First-principles data

formula  functional  result
oxygen on a monolayer of Co on Rh(111) at -4% strain  the mean of r2SCAN and BEEF-vdW  O adatom adsorption energy (1/4 ML) -2.80 eV; adsorption energy of oxygen on increasing the coverage from 1/4 to 1/2 ML -1.53 eV; differential O adsorption energy from 1/2 to 1 ML -1.64 eV; Δφ(θ = 1/4 ML) 0.50 eV; energy to exchange the top two layers with adsorbed oxygen 0.35 eV per atom
interfacial Mg hop in Si(110)/SiO2 (model C, path Si¹⁺-O-Si⁴⁺, across #10, Si-O-Si = 135°)  PET-MAD (a learned potential)  formation energy referenced to the atom in crystalline Si -1.60 eV; migration barrier Em 2.36 eV